{"formula": "InScN2", "sg": "R3m", "case": "sulfur-on-nitrogen substitution (site 2 of 8), 1/24 substitution", "xc": "HSE06", "calculated occupied-unoccupied gap [eV]": 0.000}